DFT results

Formula & Symmetry & Functional & Result \\
\hline
BiSbBr$_6$ & C2 & PBE+D3(BJ) & mean distance from Bi to its 6 nearest neighbours 2.885 Å; mean distance from Sb to its 6 nearest neighbours 2.829 Å \\
BiSbSTe$_2$ & C2/m & PBE+D3(BJ) & mean distance from Bi to its 6 nearest neighbours 3.073 Å \\
Ge2BiSbTe5 & Cm & DFT (PBEsol) & mean distance from Bi to its 6 nearest neighbours 3.086 Å; mean distance from Sb to its 6 nearest neighbours 3.051 Å \\
BiSbSeTe2 & Pm & DFT (PBE) & mean distance from Bi to its 6 nearest neighbours 3.102 Å \\